Computed values

We ran r2SCAN+rVV10 on Cs2RbScBr6 (Fm-3m) and found that its enthalpy of formation is -2.02 eV/atom.
When LiMnFe2O4 (P-1) is calculated with r2SCAN+U, the enthalpy of formation is -1.80 eV/atom.